Simulation summary

Calculations on Zr₄Ta₅Os₂Al in No. 38 with r2SCAN yield a smallest cell that fits diamond(001) within 2% of 95 Å² and a strain at the best simple match to diamond(001) of 9.2 %.